DFT (r2SCAN) gives U2W3Si4 (space group P21/c) an unscreened plasma frequency of 2.01 eV, a v$_{F}$,rms of 1.98 ×10⁵ m/s, a ρλ of 27.2 ×10⁻¹⁶ Ω m², an ω$_{p}$,min of 1.86 eV, a maximum plasma frequency of 2.21 eV and a ρλ along the most favorable axis of 24.6 ×10⁻¹⁶ Ω m². r2SCAN+U+rVV10 gives KHgNiCl6 (space group C2) a ΔE$_{f}$ of -1.0 eV per atom. DFT (r2SCAN) predicts that TiV$_{2}$W$_{5}$ (space group I4/mmm) has a N(E$_{F}$) with SOC of 0.90 per eV per atom and a binding energy per atom relative to free atoms (SOC included) of 6.51 eV per atom. DFT (r2SCAN) predicts that KCoNpS$_{3}$ (space group P2$_{1}$/m) has a density of states at the Fermi level of 0.19 per eV per atom. r2SCAN+U+rVV10 gives InVBr$_{4}$ (space group C2/m) a V–Br nearest-neighbor distance of 2.61 Å and an In–Br nearest-neighbor distance of 2.92 Å. DFT (r2SCAN) gives TiFeC (space group P-62m) an electron occupation of the 3d subshell per titanium atom of 2.9, a normalized first moment of the occupied Ti 3d projected density of states about E$_{F}$ of -3.08 eV, an electron occupation of the 3d subshell per iron atom of 6.8, a normalized first moment of the occupied Fe 3d projected density of states about E$_{F}$ of -2.55 eV, an electron occupation of the 2p subshell per carbon atom of 3.5 and a normalized first moment of the occupied C 2p projected density of states about E$_{F}$ of -4.67 eV. DFT (r2SCAN) predicts that BaNi9P5 (space group P63/mmc) has a volume of 13 Å^3/atom. r2SCAN shifted to the HSE06 gap gives K$_{2}$ThO$_{3}$ (space group C2/m) a lowest photon energy with direct absorption coefficient α$_{dir}$ ≥ 1 μm⁻¹ of 5.60 eV, a theoretical absorption onset relative to the band gap of 0.34 eV, a lowest photon energy with direct absorption coefficient α$_{dir}$ ≥ 10 μm⁻¹ of 6.17 eV, an optical absorption coefficient for vertical transitions at a wavelength of 589 nm of 0.00 per μm and an ideal PCE at 0.5 μm absorber thickness (direct transitions only) of 0.0 %.